Computed values

(11-20) CaHgO2 surface (space group R-3m, rhombohedral), d_slab = 7.1 Å by r²SCAN => calculated band gap Eg 2.8 eV
Ti3NbCo8 (space group Cm, monoclinic), neutral Vac(Ti) (next to 12 Co, 3 Nb and 1 Ti), 36-site supercell, all Δμ = 0 relative to the elemental phases by HSE06 (remark: doubtful: it includes the strain energy of another functional's geometry) => formation energy 2.6 eV
NbSn2Se2S4 (space group C2/m) by LDA (remark: doubtful: it includes the strain energy of another functional's geometry) => ΔEf -0.6 eV atom⁻¹
CaTaPd6 (space group P4/mmm, tetragonal), neutral H(i), 32-site supercell, all Δμ = 0 relative to the elemental phases by HSE06 (remark: doubtful: it includes the strain energy of another functional's geometry) => formation energy -0.2 eV